Computed values

Nb₆InAl in Pm3̄ by DFT-r2SCAN → bulk modulus 163 GPa
MoAl₄ in Cm by DFT-r2SCAN → energy of formation -0.26 eV/atom